gaseous NbCl4(OEt)
functional: PBE0-D3(BJ)
d$_{min}$(Nb-Cl), central atom to ligand: 2.279 angstrom
longest niobium-chlorine distance from centre to ligand: 2.333 angstrom
d(Nb-O), centre to ligand: 1.831 angstrom
IAO charge on the central Nb: 1.38 e
QTAIM charge on the central Nb: 2.52 e

polar orthorhombic (Pca21) Hf$_{0.75}$Zr$_{0.25}$O$_2$ with Ga on 6.25% of the cation sites and compensating vacancies on 1.56% of the O sites, stress-free, one quasi-random Hf23Zr7Ga2O63 cell, single domain, axis 1 the long one and 3 along the polarization as counted from fluorite
functional: DFT-HSE06
remark: not checked against measurements
stiffness coefficient C44: 81 GPa
stiffness coefficient C55: 63 GPa
stiffness coefficient C66: 105 GPa

amorphous mixed oxide of indium, gallium and zinc in the atomic proportions 3:1:2, O atom (bonded to 1 In and 3 Zn; 3.78 Å from the defect) at interstitial H (charge -1; as H on metal; nearest metals Ga at 1.6 Å, In at 2.2 Å, Zn at 3.2 Å, Zn at 3.3 Å and Zn at 3.3 Å)
functional: LAK on r2SCAN geometries
remark: such values missed their lab check; a learned potential made the glass; usually not the lowest form at this charge; the sign means little, as η is near 1
¹⁷O quadrupolar coupling constant C_Q: 2.75 MHz

baddeleyite-type HfO$_2$, Tc replacing Hf, net spin 1 μB at charge +2 and 2 μB at charge +1
functional: HISS
ΔQ (+2/+1): 2.32 amu^½ Å
max. atomic displacement, +2/+1: 0.12 angstrom

amorphous Al2O3 with 7.2 OH per nm², tetrakis(dimethylamido)hafnium adsorbed on a full inhibitor layer of bis(dimethylamino)dimethylsilane (bound by SiMe2(NMe2)2 + H* → SiC4H12N* + C2H7N; 1.8 per nm²), less one molecule per cell,, 1.11 nm² cell
functional: HSE06-D3(BJ)//r2SCAN+rVV10
remark: not checked against measurements; crowded by its periodic images; one patch of a glass that a learned potential made; the slab has a lower form
molecular adsorption energy (negative if bound): -1.57 eV

neutral P atom interacting with a neutral S atom in vacuum, lowest electronic state found, relative to the separate atoms
functional: scalar-relativistic ωB97M-V
remark: not checked against measurements
V(r = 0.125 Å): 11998.2 eV
V(r = 0.15 Å): 8767.4 eV
V(r = 0.2 Å): 5074.2 eV
V(r = 0.25 Å): 3189.6 eV
V(r = 0.3 Å): 2157.4 eV
V(r = 0.35 Å): 1559.3 eV

InMe3 adsorbed on hydroxylated wurtzite ZnO(0001), with 5.6 bridging OH per nm², coverage 0.92 per nm², reacted: split into InC2H6 (on O) and CH3 (on Zn), 1 In-C bond opened
functional: ωB97M-V//r2SCAN+rVV10
remark: not checked against measurements; the slab has an unscreened polarization field; other products may be lower
energy of reactive adsorption from the gas phase, negative for exothermic adsorption: -2.09 eV

the gas-phase reaction IrCp(chd) → IrCp + chd, chd: 1,3-cyclohexadiene
functional: a collision-limit estimate on CCSD(T)//PBE0-D3(BJ)
remark: not checked against measurements
upper-limit estimate of log10(k$_∞$ / s⁻¹) at T = 200 °C: -31.4
upper-limit estimate of log10(k$_∞$ / s⁻¹) at T = 300 °C: -22.3
upper-limit estimate of log10(k$_∞$ / s⁻¹) at T = 400 °C: -15.9

the aqueous cleavage of the Si-H bond of Si(OSiH3)3-H (a cluster model of silicon's native oxide) by water (helped by NH3), 3 further explicit waters, etchant at 1 mol/L, associative path
functional: PBE0-D3(BJ)/SMD//B3LYP-D4
remark: this method missed its lab check; the change with temperature is unreliable
lg(k/s⁻¹) per bond from Eyring theory at 80 °C and c(etchant) = 1 mol/L: 0.2

gas-phase reaction InMe(NMe2)2 → InMe(NMe2) + NMe2
functional: ωB97M(2)//PBE0-D3(BJ)
remark: not checked against measurements
bond dissociation energy at 298 K (as an enthalpy): 249.0 kJ/mol

amorphous In-Ga-Zn oxide (In:Ga:Zn = 2:1:2), O atom (bonded to 1 In and 3 Zn; 2.45 Å from the defect) at an O vacancy (charge +2; the missing O was bonded to 1 Ga and 3 Zn; nearest metals Ga at 2.1 Å, Zn at 2.2 Å, Zn at 2.3 Å, Zn at 2.7 Å and Zn at 3.2 Å)
functional: HSE06 on r2SCAN geometries
remark: such values missed their lab check; a learned potential made the glass; includes a lasting rearrangement of the glass
¹⁷O quadrupolar coupling constant C_Q: -1.84 MHz

β-Si$_3$N$_4$(0001) (NH$_2$: 6.0 nm⁻², NH: 6.0 nm⁻²), band of the antisymmetric C-H stretch of CH3 bonded to Si (4 modes per cell) at the reacting site after the step N-H* + SiMe2(NMe2)2 → N-SiMe2(NMe2)* + HNMe2, 1.5 nm² cell
functional: DFT-PBEsol
remark: the product may have lower forms
bond length averaged over the stretching bonds: 1.104 angstrom

initially clean bixbyite In$_2$O$_3$(111) after adsorption of 1.7 HBr/nm², 1.78 nm² cell
functional: r2SCAN+rVV10
remark: from a provisional projection
ICOHP(H-O), mean for added H bonded to 1 O: -9.30 eV
mean H-O bond order (ICOBI) for added H bonded to 1 O: 0.82

an isolated pair of neutral Ar and I atoms, lowest electronic state found, spin-unrestricted
functional: scalar-relativistic r2SCAN
net number of unpaired electrons at 2.2 Å: 1
net number of unpaired electrons at 2.4 Å: 1
net number of unpaired electrons at 2.6 Å: 1
net number of unpaired electrons at 2.8 Å: 1
net number of unpaired electrons at 3 Å: 1
net number of unpaired electrons at 3.25 Å: 1

one Sn atom on a substrate-free 1H-NbS$_2$ single layer with an isolated S vacancy in the upper atomic plane of S, where it lands from above
functional: rev-vdW-DF2
Bader charge on the Sn atom: 0.58 e
site-projected moment of Sn (Hirshfeld scheme): 0.00 Bohr magnetons
total magnetic moment: 0 Bohr magnetons
nearest-neighbor Sn–S distance: 2.72 angstrom
nearest-neighbor Sn–Nb distance: 3.19 angstrom

adsorbed SiCl$_2$SiCl$_3$ on Si-terminated tetragonal MoSi$_2$(112)
functional: rev-vdW-DF2
shortest bond between an Si atom of the adsorbate and an Si atom of the surface: 2.34 angstrom
longest intra-adsorbate Cl-Si bond length: 2.08 angstrom
r(Si–Si) within the adsorbate: 2.35 angstrom

bare, unpassivated (100) TiN, C atom (bonded to 2 H and 2 C; one of 2 alike) of intact adsorbed tricarbonyl(1,3-cyclohexadiene)ruthenium, coverage 0.86 per nm²
functional: PBEsol ΔSCF on r2SCAN+rVV10 geometries
remark: its lab check passed, but had no case like this; the hole is probably overscreened in this small cell; a charge-transfer final state, so the main line may lie higher
C 1s core-level binding energy (CLBE, Fermi-level reference, aligned to one measured peak): 285.61 eV

clean copper (111) surface, reaction [C6H4N3]* + Ru(tmm)(CO)3 → [C6H4N3]Ru(tmm)(CO)2* + CO (Ru(tmm)(CO)3 = tricarbonyl(trimethylenemethane)ruthenium) at a full inhibitor layer of benzotriazole (bound by benzotriazole → C6H4N3* + ½ H2; 4.7 per nm²), 1.48 nm² cell, gas at 10 Pa
functional: transition-state theory on optB88-vdW//r2SCAN+rVV10
remark: not checked against measurements; from a constrained structure, not a true saddle; the final products' energy is unknown; with estimated vibrations
log10 of the site-normalised net rate (s⁻¹) at 150 °C, parallel reactions not considered: -42.5
log10 of the site-normalised net rate (s⁻¹) at 250 °C, parallel reactions not considered: -34.5
log10 of the site-normalised net rate (s⁻¹) at 350 °C, parallel reactions not considered: -29.0

reaction FeBr$_2$(CO)(g) + e⁻ → FeBr(CO)⁺(g) + Br(g) + 2e⁻
functional: r2SCAN-D4//ωB97X-D3(BJ)
remark: not checked against measurements
E$_{th}$ (thermochemical, 0 K): 11.32 eV

the gas-phase dissociative electron attachment e⁻ + Si(allyl)F3 → SiF3⁻ + allyl
functional: r2SCAN-D4//ωB97X-D3(BJ)
remark: not checked against measurements
E$_{th}$ (thermochemical, 0 K): 1.06 eV

amorphous In-Zn oxide (In:Zn = 1:5), In atom (neighbours O at 2.11, 2.11, 2.12, 2.17 and 2.32 Å; nearest metal Zn at 2.89 Å; 2.74 Å from the defect) at interstitial H (charge 0; as H on metal; nearest metals Zn at 1.6 Å, Zn at 1.8 Å, In at 2.7 Å, Zn at 2.9 Å and Zn at 2.9 Å)
functional: DFT-r2SCAN
remark: a learned potential made the glass; the structure isn't a minimum in HSE06; this form is never the stable one in HSE06
s-channel spin population in the atom's projector augmented-wave sphere: -0.002 electrons
atomic p spin population (PAW sphere): -0.002 electrons
n$_d$↑ − n$_d$↓ in the atom's PAW sphere: 0.000 electrons

bare, unpassivated (110) RuAl, surface Al atom (bonded to 6 Ru and 2 Al, and to Nb of the adsorbate; 0.3 Å below the adsorbate-free surface's top heavy atom) beside intact adsorbed NbCl5, coverage 1.00 per nm²
functional: r2SCAN on r2SCAN+rVV10 geometries
remark: at best metastable, as a reacted form is lower
net Bader charge of the aluminum atom in the ground state: 1.64 e
Bader charge on Al in the core-hole state, including the charge of the hole: 0.16 e

pair of bare Ru(0001) and, as its reference, amorphous SiO$_2$ with 4.1 OH/nm², initial uptake of (tert-butylimido)tris(dimethylamido)tantalum with no inhibitor, precursor at 10 Pa
functional: transition-state theory on rev-vdW-DF2//r2SCAN+rVV10 (no better than guessing on published processes)
remark: this method missed its lab check on sticking probabilities; first steps on ideal surfaces, not a film's selectivity; one patch of a glass that a learned potential made; the slab has a lower form; this approach missed its lab check on selectivity; uptake on Ru(0001) may be too high
log10 of the uptake rate ratio of Ru(0001) to SiO$_2$ at 150 °C: 0.0
log10 of the uptake rate ratio of Ru(0001) to SiO$_2$ at 250 °C: 0.0
log10 of the uptake rate ratio of Ru(0001) to SiO$_2$ at 350 °C: 0.1

Mo(CH2CHCH2)Cp(CO)2 adsorbed on Mo(110)
functional: rev-vdW-DF2
remark: this method missed its lab check on binding energies
Gibbs adsorption energy within the harmonic approximation at 200 °C and 10 Pa: -3.71 eV
Gibbs adsorption energy within the harmonic approximation at 300 °C and 10 Pa: -3.37 eV
Gibbs adsorption energy within the harmonic approximation at 400 °C and 10 Pa: -3.04 eV